{"compound": "Al(CH3)2F* dissociation to Al(CH3)2* + F* at the (111) surface of platinum", "method": "harmonic transition-state theory on r2SCAN+rVV10//rev-vdW-DF2", "remark": "the same calculation in rev-vdW-DF2 missed its lab check on barriers; the barrier may be far too high, as the path may not begin at the reactant's lowest pose; a reactant or product has no intact minimum", "log10 of the reactive sticking probability at 300 °C": 0.0}
{"compound": "3-atom Zn cluster on the bare InP(110) surface", "system": "no chemical reaction with the support", "method": "PBEsol", "remark": "the same calculation in r2SCAN+rVV10 missed its lab check; may include a change of the surface itself", "energy of the heaped or upright form relative to the flat-lying form [eV]": 0.76}